{"formula": "O-for-S substitution in suspended single-layer SnS with puckered (phosphorene-like) structure", "xc": "HSE", "remark": "the defect holds the carrier little better than the perfect sheet does; one charge is never the lowest in HSE06 (negative U); such values missed their lab check", "transition level above valence band (+1/0) [eV]": -0.20, "transition level below conduction band (+1/0) [eV]": 2.43, "transition level relative to the vacuum level (+1/0) [eV]": -5.41}
{"formula": "aqueous cleavage of the Si-N bond of SiCl(OH)2-NHSiH3 (a cluster model of nitride with leftover Cl) by HF with H3O⁺", "case": "with 3 extra water molecules treated explicitly, 1 mol L⁻¹ preassembled etchant, via an associative pathway", "xc": "ωB97M-V/SMD//B3LYP-D4", "remark": "this method missed its lab check; the change with temperature is unreliable; ωB97M-V's Si-N barriers are far below those from measured etch rates", "Gibbs energy barrier at 80 °C (largest rise from the reactants or any minimum reached first) [kJ/mol]": 54.7, "log10 of the Eyring rate per bond in s⁻¹ (80 °C, 1 mol/L of preassociated etchant)": 4.8}